Computed values

1. GaMoO$_3$ (gallium molybdenum oxide) (space group C2/c), neutral V$_{\mathrm{Mo}}$ center, under molybdenum-rich conditions: r2SCAN+U E$_{form}$ 3.07 eV
2. Mg$_2$ZnP$_2$ (magnesium zinc phosphide) (space group P3m1): HSE06 net magnetic moment μ 0.00 μB/atom